amorphous InGaZnO4 with 6.9 OH per nm², etch step *In + *OH + HF(g) → *In-F + H2O(g) (HF turning OH into H2O, with its F going to In), 1.16 nm² cell by RPBE//r²SCAN+rVV10 (remark: not checked against measurements; a higher saddle may lie on the way; one patch of a glass that a learned potential made; the saddle covers only a later part of the step; the surface is metastable, as it has a lower form) => activation barrier (from the start of the path) 0.02 eV, transition-state energy (relative to the separated reactants) -0.79 eV, overall barrier (largest rise from any state to a later one, desorption included) 0.34 eV
OH-terminated amorphous SiO₂ (4.1 OH nm⁻²), etch step (*O)2SiF2 + Cl2(g) → (*O)SiClF2 + *OCl (Cl2 breaking the Si-O back bond; once the site has reacted with 1 HF), fourfold-coordinated Si, initially 1.57/1.58 Å from its F neighbors and 1.61/1.61 Å from its O neighbors, 1.61 Å bond dissociates, 1.45 nm² simulation cell by r²SCAN+rVV10 (remark: one patch of a glass that a learned potential made; one site of one small amorphous model; the surface is metastable, as it has a lower form) => Si-Cl distance at the transition state (a bond that the reaction forms) 2.75 Å, O-Cl distance at the transition state (a bond that the reaction forms) 1.90 Å, Cl-Cl distance at the transition state (a bond that the reaction breaks) 2.31 Å, Si-O distance at the transition state (a bond that the reaction breaks) 2.98 Å